Compound & System & Theory & Remark & Core-level Si 2p3/2 binding energy (from the vacuum level of the adsorbate-free surface, calibrated to one measured line) [eV] & Core-level Si 2p3/2 binding-energy shift (relative to the substrate's own line) [eV] & Initial-state part of the Si 2p3/2 shift (relative to the substrate's own line) [eV] & Final-state (screening) part of the Si 2p3/2 shift (relative to the substrate's own line) [eV] \\
\hline
Si(111), with one H on each top Si atom & surface Si atom (bonded to 4 Si, and to Ru of the adsorbate; 0.8 Å below the adsorbate-free surface's top heavy atom) beside reacted RuO4 (split into Ru (on Si), 2 × OH (with H from the slab, on Si) and 2 × O (on Si)), coverage 0.87 per nm² & r2SCAN ΔSCF on r2SCAN+rVV10 geometries & its lab check passed, but had no case like this; other products may be lower & 103.40 & -0.59 & -0.68 & 0.09 \\